Computed values

Task: estimate the PBEsol result for thiospinel NiCo2S4.
Answer: enthalpy of formation -0.59 eV atom⁻¹